Calculated properties

Within r2SCAN+rVV10, the (111) surface of CuAl3 (Pm-3m) (9.0 Å film) is found to have a work function Φ of 4.05 eV.
The (100) surface plane of FeNiB2 (Pmn21) (film thickness 6.1 Å) was studied in GGA-PBEsol (remark: doubtful), where its work function Φ equals 5.17 eV.
The (110) surface plane of EuB6 (Pm-3m) (film thickness 14.6 Å) was studied in GGA-PBEsol, where its work function Φ equals 5.05 eV. Experimentally, EuB6 (Pm-3m) has a work function of 4.9 eV (thermionic emission).
The (010) surface plane of RuVO4 (Cmmm) (film thickness 6.6 Å) was studied in DFT-LDA, where its work function Φ equals 6.42 eV.
Within r2SCAN meta-GGA, the (0001) surface of CrSi2 (P6422) (12.6 Å film) (remark: doubtful) is found to have a work function Φ of 4.16 eV. Experiment gives CrSi2 (C40, P6222) a work function of 3.9 eV.
The (111) surface of CdH2 (Fm-3m) (17.5 Å film) was studied in r2SCAN meta-GGA (remark: doubtful: the cells may differ in a second way, such as a distortion that only some of them made, so their differences needn't come from the stated change), where its work function Φ equals 4.03 eV.
Within GGA-PBEsol, the (010) surface of HfZrNiP (P21/m) (5.4 Å film) is found to have a work function Φ of 3.64 eV.
A two-dimensional (2D) nanosheet of NbMoS4 (Cm) (2L) was studied in GGA-PBE, where its work function Φ equals 6.03 eV.
Within DFT-LDA, the (010) surface plane of TiPtSi2 (Pmc21) (film thickness 4.7 Å) is found to have a work function Φ of 4.99 eV.
The (100) surface of Sn2SeTe (C2/m) (7.1 Å film) was studied in DFT-LDA, where its work function Φ equals 4.42 eV.
Within RPBE, a film with its surfaces parallel to the (111) planes of CaSr3 (approximately 14 Å thick, with Y on the outermost Ca sites) is found to have a work function Φ of 2.63 eV.
Within r2SCAN meta-GGA, the (100) surface plane of Pt2GeSi (Pmma) (film thickness 5.0 Å) is found to have a work function Φ of 4.81 eV.